- AuIn3Bi (space group P4/nmm, no. 129): DFT (r2SCAN) bulk elastic modulus 37 GPa
- Rb2CuFeCl6 (space group I4/mmm, no. 139): hybrid DFT (HSE06) calculated smallest direct band-gap energy E_g,dir 1.76 eV, volumetric mass density 3.30 g cm⁻³